Compound & System & Method & Remark & Smallest-magnitude principal value of the ²⁹Si hyperfine tensor [MHz] & ²⁹Si hyperfine parameter A$_{2}$ (principal values ordered by magnitude) [MHz] & Largest-magnitude principal value of the ²⁹Si hyperfine tensor [MHz] \\
\hline
diamond cubic Si & substitutional Ag dopant, charge -1, spin 1, about C3v symmetry, nucleus: Si with 4 Si at 2.32 to 2.36 Å, 3.82 Å from the atom with the most spin, mean of 3 alike & HSE & the ground state is unsure; the isotropic part lacks core polarization & -4.59 & -4.60 & -8.01 \\
4H-SiC & native C interstitial adjacent to As at the Si position, 4H polytype, charge 0, spin 1/2, on the hexagonal site of Si, about Cs symmetry, nucleus: Si with 5 C at 1.85 to 2.16 Å, 2.16 Å from the atom with the most spin, mean of 2 alike & HSE & the isotropic part lacks core polarization & -32.7 & -35.4 & -42.7 \\